crystal  symmetry  system  method  remark  result
CdGa2HfO6  P-3m1  (11-20) surface, 6.8 Å film  PBEsol  -  surface energy 0.9 J/m²
GaAl3P2As2  P3m1  (11-20) surface, 7.9 Å film  r²SCAN  -  electron affinity 3.7 eV
Sn₅Ge₃Si₄  P1  V_Si (q = 0) center (next to 1 Si and 3 Sn), 24 atoms per supercell, pure elements as reference  PET-OMAD-S (machine-learned potential)  -  formation energy 1.2 eV
Ga₃PAs₂  Cmc2₁  (1 1 0) surface plane, 11.6 Å thick layer  optB88-vdW  doubtful: it includes the strain energy of another functional's geometry  surface energy 0.7 J/m²